Computed values

| Compound | Symmetry | Case | Method | Remark | Result |
|---|---|---|---|---|---|
| 3R-silver aluminum oxide | - | mercury atom occupying an aluminum lattice site (Hg_Al), 1 in 7 | PBEsol | - | substitution energy 8.98 eV |
| trigonal Al6CuPt3 | P3m1, trigonal | (11-20) surface plane, 8.4 Å film | mBEEF | doubtful: it includes the strain energy of another functional's geometry | surface energy per unit area 1.53 J/m² |
| CaCu2O3 | Pmmn | K substituting for Ca, 1 in 8 | r²SCAN | - | density of electronic states g(E) within roughly 0.4 eV on either side of the Fermi level 0.260 states/eV per atom |
| rhombohedral Pt3Co | R-3m, rhombohedral | - | HSE06 | - | calculated band gap 0.00 eV |